DFT results

PBEsol gives the (100) surface of Rb2NbO3F (space group I4mm) (4.0 Å film) a VBM depth below vacuum of 4.59 eV.

HSEsol+SOC predicts that the (11-20) surface of InGa3PAs3 (space group R3m) (8.1 Å film) has a VBM depth below vacuum of 5.45 eV.